First-principles data

rev-vdW-DF2 run on CH₃CH₂CH₃/Ru(101̄1) adsorption system finished: d_C–C of the adsorbed species = 1.52 angstrom
rev-vdW-DF2 run on cyclo[CH2CH2CH2CH2CH2CH2] adsorbed on Si-terminated tetragonal MoSi2(112) finished: d_C–C of the adsorbed species = 1.53 angstrom
rev-vdW-DF2 run on OCHNCHC(O)O/Cu(111) adsorption system finished: d_C–C of the adsorbed species = 1.48 angstrom
rev-vdW-DF2 run on Sc(C2H5)Cl2 adsorbed on Al/Sc-terminated Al3Sc(111) finished: d_C–C of the adsorbed species = 1.53 angstrom, largest Sc-Cl bond length inside the adsorbate = 2.56 angstrom